Calculated properties

1. cubic LuTl3 [Pm-3m, cubic]: LDA (remark: doubtful) average DOS within approximately ±0.2 eV of the Fermi level 0.405 states/eV per atom, avg. Fermi velocity v_F 7.985 10⁵ m/s